Computed values

Ta$_6$SnSb (No. 200), (211) surface plane, top layer 2 Ta, then Ta$_2$SnSb by r²SCAN => outward relaxation of surface Ta atoms relative to the slab center -0.28 Å
half-Heusler ErPtSb, (311) surface plane, top layer half a plane of Er, then Pt by r²SCAN => work function 3.61 eV
LaPS$_4$ (No. 142), Zr$_{La}$, 8a site (0, 0.25, 0.38), most favorable growth conditions for the defect by r2SCAN+rVV10 with HSE06 band edges => ΔE$_f$(q = +1) with the Fermi energy at the VBM -0.88 eV, ΔE$_f$(q = 0) with the Fermi energy at the VBM 1.52 eV, ΔE$_f$(q = -1) with the Fermi energy at the VBM 4.24 eV, ΔE$_f$(q = -2) with the Fermi energy at the VBM 7.63 eV, ΔE$_f$(q = -3) with the Fermi energy at the VBM 10.64 eV
Zn2Ti3O8 (P4332), neutral Ti vacancy, Ti-rich by r²SCAN => ΔE$_f$ 13.33 eV
W0.872Sn0.128S2 (R3m), random alloy by r2SCAN+rVV10 (remark: The semilocal gap was 0.05 eV narrower at other k-points than at the end members' valleys, so the gap is too wide by about that) => mean atomic volume 18.8 Å³ per atom
Cs2UO4 (I4/mmm), Cs migration by the vacancy mechanism, charge: 1, path: the easiest by r2SCAN on a learned potential's paths => migration barrier E$_m$ 0.96 eV
La$_4$SiAs$_2$ (No. 122), (211) surface plane, top layer half a plane of La, then 2 La and SiAs and, on the other side, top layer half a plane of La, then 2 La and 2 As by r2SCAN+rVV10 => surface energy γ̄ (mean of top and bottom surfaces) 1.14 J m⁻², mean tensile surface stress τ (in-plane average) 0.7 N/m
Ca$_3$GeBr$_8$ (No. 166) by r2SCAN+rVV10 => energy per unit area required to peel a layer from the bulk 10.5 meV/Å², energy per atom required to isolate a layer from the bulk 53 meV/atom, monolayer ionization potential 6.89 eV, χ (monolayer) 3.19 eV
Sc6RhTe2 (P-62m), (11-20) surface, ending in Sc over 2 Sc by r²SCAN => work function 2.97 eV
beta-trisilicon tetranitride (No. 176), C$_{Si}$–C$_{Si}$ pair by r²SCAN => (+/0) donor level above the valence band 0.66 eV, (0/2−) transition level above the valence band 2.62 eV
BaCuTaS₄ (P2₁/m), (111) surface plane, CuS-terminated, with S and S beneath by r2SCAN+rVV10 => outward relaxation of surface S atoms relative to the slab center 0.17 Å, outward relaxation of surface Cu atoms relative to the slab center -0.41 Å
BeGeN$_2$ (No. 33), V$_{Be}$, equilibrated with the crystal's decomposition phases by r2SCAN with HSE06 band edges (remark: further charges may be stable) => ΔE$_f$(q = +4) with the Fermi energy at the VBM 4.73 eV, ΔE$_f$(q = +3) with the Fermi energy at the VBM 4.45 eV, ΔE$_f$(q = +2) with the Fermi energy at the VBM 4.51 eV, ΔE$_f$(q = +1) with the Fermi energy at the VBM 5.01 eV, ΔE$_f$(q = 0) with the Fermi energy at the VBM 5.88 eV, ΔE$_f$(q = -1) with the Fermi energy at the VBM 7.16 eV
Eu$_2$BiS$_4$ (No. 62), (100) surface plane, top layer Eu, then S (out of BiS), S and BiS and, on the other side, top layer S, then Bi (out of BiS) and S by r²SCAN => surface energy γ̄ (mean of top and bottom surfaces) 0.69 J m⁻², mean tensile surface stress τ (in-plane average) 0.5 N/m
Ca3Al2As4 (C2/c), (001) surface, ending in half a plane of Ca over Al, from the bulk band edges by r²SCAN => CBM depth below vacuum 2.37 eV
monoclinic hafnium dioxide (No. 14), N$_{O}$–Sn$_{Hf}$ pair by PBE0 (remark: some electrons of N_O–Sn_Hf(-3) may be the host's own) => (−/3−) transition level above the valence band 5.44 eV
Ca$_2$Ge$_3$O$_8$ (No. 12), N$_{O}$, 4i Wyckoff site with reduced coordinates (0.1, 0, 0.4) by r2SCAN with HSE06 band edges (remark: further charges may be stable) => (0/−) acceptor level above the valence band 2.08 eV, (0/−) acceptor level below the conduction band 2.97 eV
BaSiN2 (Cmce), N vacancy, site 8f at 0 0.1 0.42 by r2SCAN with HSE06 band edges => emission bandwidth at 300 K for hole capture by a center of charge 0 0.59 eV
RuSi0.75Ge0.25 (P213), random alloy by r²SCAN => heat of mixing 9.5 meV/atom, mixing enthalpy interaction parameter 0.101 eV per shared site, density ρ 8.73 g/cm3, V/V$_{Vegard}$ − 1 0.1 %
Mn5Co (Cmmm), (001) surface, ending in 3 Mn over Mn2Co by r²SCAN => work function 4.61 eV
ScTaO4 (Pnc2), V on Sc's site, in the growth that favours it most by r2SCAN with HSE06 band edges (remark: further charges may be stable) => ΔE$_f$(q = +2) with the Fermi energy at the VBM -4.89 eV, ΔE$_f$(q = +1) with the Fermi energy at the VBM -2.66 eV, ΔE$_f$(q = 0) with the Fermi energy at the VBM 0.22 eV, ΔE$_f$(q = -1) with the Fermi energy at the VBM 4.43 eV
BaAl$_2$Si$_2$ (No. 63), (100) surface plane, top layer BaAl$_2$Si$_2$, then BaAl$_2$Si$_2$ by r²SCAN => outward relaxation of surface Ba atoms relative to the slab center 0.12 Å, outward relaxation of surface Al atoms relative to the slab center -0.12 Å, outward relaxation of surface Si atoms relative to the slab center -0.02 Å
zeta-Fe2N-type tungsten hemicarbide, Sb at infinite dilution by r²SCAN (remark: it replaces W; with a chemical potential of 0.0 eV for the replaced atom) => enthalpy of dissolution of the solute from its elemental form 4.85 eV
CaNb2O6 (C2/m), (001) surface, ending in half a plane of Ca over O, from the bulk band edges by HSE => CBM depth below vacuum 1.07 eV
CaTe$_2$O$_5$ (No. 14), (010) surface plane, top layer O (out of TeO), then Ca, Te, Te (out of TeO) and O, from the bulk band edges by HSE => ionisation energy 6.73 eV
CuNiO$_2$ (No. 12), (100) surface plane, top layer O, then CuNi, from the bulk band edges by HSE => CBM depth below vacuum 2.77 eV
Hf2AlSi2 (Immm), (121) surface, ending in Hf over Si by r²SCAN => isotropic surface stress f (tensile positive) 1.4 N/m
LiH (lithium hydride) (No. 225), Mg$_{Li}$ by HSE (remark: further charges may be stable) => (+/0) donor level above the valence band 3.95 eV, (+/0) donor level below the conduction band 0.02 eV
Nb$_3$Si$_2$ (No. 127), V$_{Nb}^{0}$, Wyckoff position 2a at (0, 0, 0), Nb-rich limit by r²SCAN => energy of formation with atoms fixed at their unrelaxed positions 2.61 eV, ΔM$_{tot}$ 0.0 μB
rocksalt baria (No. 225), V$_{O}$ by DD-RSH-CAM (remark: further charges may be stable) => (2+/+) double donor level above the valence band 3.02 eV, (2+/+) double donor level below the conduction band 1.56 eV
TbN (Fm-3m), (311) surface, ending in half a plane of Tb over N, from the bulk band edges by HSE (remark: 4f levels left out) => ionisation energy 2.69 eV
BaCo$_2$(AsO$_4$)$_2$ (barium cobalt arsenate) (No. 148), (01-12) surface plane, top layer O, then Co, from the bulk band edges by HSE => CBM depth below vacuum 2.91 eV
Na$_2$Te$_2$O$_5$ (sodium ditellurite) (No. 15), Mg$_{Na}$, Wyckoff site 8f, x = 0.05, y = 0.02, z = 0.41, optimal growth conditions for forming this defect by r2SCAN with HSE06 band edges => ΔE$_f$(q = +1) with the Fermi energy at the VBM -1.20 eV, ΔE$_f$(q = 0) with the Fermi energy at the VBM 1.71 eV, ΔE$_f$(q = -1) with the Fermi energy at the VBM 4.80 eV